a free-standing (112) film of 8 cation layers cut from tetragonal (P42/nmc) ZrO2, indexed on a 3.6 × 3.6 × 5.2 Å cell, with 3 × (O replaced by 2 F) on each face per 37 Å² cell by PBEsol on r2SCAN+rVV10 geometries (remark: not checked against measurements) => bulk energy of the parent phase with respect to monoclinic P21/c bulk 78.7 meV per cation